Q: What does RPBE give for rocksalt thulium monotelluride (4f electrons in the valence) (remark: the same as its TO mode, since it is a metal in this method)?
A: The νLO(Γ) is 108 cm-1.
In experiments on it, the zone-centre LO phonon is 146 cm⁻¹ (IR reflectivity).

Task: estimate the LDA result for BiCu3S3 [P212121] (remark: it relaxed far from the starting structure; the highest of several in any direction).
Answer: νLO(Γ) 368 cm-1